{"compound": "ordered Mg0.25Hg0.25Cd0.5Te", "space_group": "R3m", "system": "on the lattice of MgHgZn2Te4", "method": "DFT (PBEsol)", "orientationally averaged effective hole mass (harmonic average) [m_e]": 0.149}
{"compound": "MnCo5", "space_group": "Cmmm", "method": "PET-OMat-S (machine-learned potential)", "lowest Γ-point phonon frequency excluding acoustic modes (imaginary reported as negative) [cm⁻¹]": 146.8}